Calculated properties

compound; space group; system; theory; lowest zone-center optical phonon frequency (negative if imaginary) [1/cm]
NaMgSb; #129; under biaxial strain of -2.4% in the (001) plane; SevenNet-l3i5 (machine-learned potential); 66.13